{"formula": "Mn4HgO5", "sg": "#87", "case": "AFM stacking of FM (001) layers", "xc": "PBEsol+SOC", "remark": "doubtful: it includes the strain energy of another functional's geometry", "E − E_FM (FM-initialized reference) [meV per Mn atom]": -79.71}
{"formula": "MnGeSe4", "sg": "P2/m", "case": "spins alternating (010) planes", "xc": "DFT-LDA", "remark": "doubtful: it includes the strain energy of another functional's geometry", "E − E_FM (FM-initialized reference) [meV per Mn atom]": 59.43}
{"formula": "Y2MnS4", "sg": "#36", "case": "nonmagnetic calculation", "xc": "DFT (PBEsol)", "remark": "doubtful", "E − E_FM (FM-initialized reference) [meV per Mn atom]": 696.7}
{"formula": "LaMnAl6", "sg": "#123", "case": "AFM stacking of FM (001) layers", "xc": "HSE06 hybrid DFT", "remark": "doubtful: it includes the strain energy of another functional's geometry", "E − E_FM (FM-initialized reference) [meV per Mn atom]": 1.81}